crystal & space group & case & functional & remark & result \\
\hline
Li7AgAuN3 & R3m & - & PBE+D3 & doubtful: it includes the strain energy of another functional's geometry & heat of formation -0.34 eV/atom \\
(100)-oriented tetragonal YAgSb$_2$ surface & P4/nmm & film 4.3 angstroms in thickness & DFT (PBEsol) & - & workfunction 4.48 eV \\